Formula & Space group & Case & Method & Result \\
\hline
GaMo$_8$Hf & R-3m & wavelength: 633, thickness: 10 & r²SCAN, from the optical spectrum & intraband plasma frequency 3.65 eV \\
HfZr2Au & P42/mmc & - & r²SCAN & theoretical band-gap energy 0.0 eV \\
Cs$_2$ZrF$_6$ (cesium hexafluorozirconate) & Fm-3m & - & PBEsol & mass per unit volume 4.01 g cm⁻³ \\
Ar$_3$Hg & P6$_3$/mmc & - & r²SCAN+D3, averaged at 300 K & ⟨m$_h$*⟩ 0.96 m_e \\